Calculations on an ordered monolayer of the thiol C10H5F17S (R-SH → RS* + H*, R = 1H,1H,2H,2H-perfluorodecyl, H* on a surface anion) on pristine (110) surface of rutile TiO2 (2.61 molecules per nm², 1 per cell) with rev-vdW-DF2 (remark: this kind of calculation missed its lab check; sensitive to the slab's thickness; such changes were mostly too negative) yield a vacuum level shift ΔE_vac on coating, excluding band bending of 0.23 eV.